{"compound": "monoclinic YSc2In3Se6", "space_group": "C2/m, No. 12", "method": "hybrid DFT (HSE06)", "computed minimum direct band gap [eV]": 1.310}
{"compound": "Mg2CdHgSSe3", "space_group": "Amm2", "method": "DFT (PBEsol)", "remark": "doubtful", "mean high-frequency relative permittivity": 6.624, "n∞ (orientational average)": 2.574}